Formula  Space group  Method  Result
silver tantalum sulfide (AgTa3S6)  P6_3/mcm, No. 193  r²SCAN  second-order elastic constant C11 197 GPa; second-order elastic constant C12 65.4 GPa; second-order elastic constant C13 24.9 GPa; second-order elastic constant C33 65.2 GPa; second-order elastic constant C44 9.8 GPa
C9H10Br2N2O3  P-1, No. 2  r²SCAN+rVV10  second-order elastic constant C45 1.3 GPa; second-order elastic constant C46 1.3 GPa; second-order elastic constant C56 1.0 GPa
SiSe2  P2_1/c, No. 14  r²SCAN+rVV10  second-order elastic constant C44 17.6 GPa; second-order elastic constant C55 2.8 GPa; second-order elastic constant C66 11.0 GPa; second-order elastic constant C15 2.3 GPa; second-order elastic constant C25 -1.0 GPa; second-order elastic constant C35 -4.5 GPa
intermetallic Ca2NiRuSn4  Amm2, No. 38  r²SCAN  second-order elastic constant C11 117 GPa; second-order elastic constant C12 77.8 GPa; second-order elastic constant C13 37.2 GPa; second-order elastic constant C22 136 GPa; second-order elastic constant C23 41.5 GPa; second-order elastic constant C33 103 GPa